Computed values

Compound & Space group & Case & Theory & Remark & Result & lab value \\
\hline
hexagonal LiBaBi & P-6m2, hexagonal & (11-20) slab, 9.7 Å film & r²SCAN & - & ionization potential (IP) 2.79 eV & - \\
monoclinic Nb2O5 & P21/m, monoclinic & - & PBE+D3(BJ) & doubtful & electron band mass 1.03 mₑ & Nb2O5 (α): electron mass = 4 m_e (oxygen-deficient, n-type, Seebeck effect) \\
trigonal Ga3As2Sb & P3m1, trigonal & neutral Sb on the As site (site 2 of 4), 36-atom cell, from the pure elements & GGA-PBE & - & formation energy 0.41 eV & - \\
monoclinic InGa3AsPSb2 & Cm, monoclinic & - & SevenNet-0 (machine-learned potential) & - & B0 45 GPa & - \\
rhombohedral YbTlSSe & R3m, rhombohedral & - & r²SCAN & - & mean density of states in a window of roughly ±0.4 eV centred on EF 1.261 states/eV per atom & - \\
hexagonal WMoS4 & P-6m2, hexagonal & neutral vacancy on the W sublattice, under +2% of biaxial strain in the (0001) plane, 24-atom cell, from the pure elements & r²SCAN & doubtful: it includes the strain energy of another functional's geometry & formation energy 6.39 eV & - \\
monoclinic Pt4GeSi3 & Pm, monoclinic & - & GGA-PBEsol & - & mean density of states in a window of roughly ±0.4 eV centred on EF 0.249 states/eV per atom & - \\
PbSn2SSe2 & P3m1 & Bi substituting for Pb, 1 in 4 & GGA-PBEsol & - & substitutional energy 0.93 eV & - \\
trigonal GeSSe & P3m1, trigonal & free-standing 2D crystal, 1 layer & TPSS & doubtful & ionization potential (IP) 5.98 eV & - \\
MgO & - & (110) slab, 6.0 Å film & r²SCAN+D4 & - & CBM depth below vacuum 2.34 eV & MgO (rocksalt, Fm-3m): electron affinity = 0.85 eV (300 K) \\
monoclinic Sb2O5 & C2/c, monoclinic & Ti-for-Sb substitution, 1 in 8 & r²SCAN & - & a 12.70 Å; lattice parameter b 4.791 Å; lattice constant c 5.449 Å; average distance from the dopant site to its 6 nearest neighbors 1.997 Å; volume change per atom -0.226 % & - \\
tetragonal Sr2Pd4As2SbP & P4mm, tetragonal & neutral As on the Pd site (next to 2 As and 2 P), 30-atom cell, from the pure elements & PET-MAD-S 1.6 (machine-learned potential) & - & formation energy 1.85 eV & - \\